Computed values

Q: What does r2SCAN+rVV10 give for bis(1-dimethylamino-2-propoxo)copper adsorbed on hydroxylated α-Al2O3(0001), with 15.3 bridging OH per nm² (coverage 0.73 per nm², intact)?
A: The shortest bond from adsorbate Cu to surface O is 2.45 Å, the shortest hydrogen bond (O-H···O, from the surface's H to the acceptor) is 1.74 Å, the largest change in Cu-N bond length on adsorption is 0.134 Å, the largest change in Cu-O bond length on adsorption is 0.022 Å and the largest change in C-O bond length on adsorption is 0.017 Å.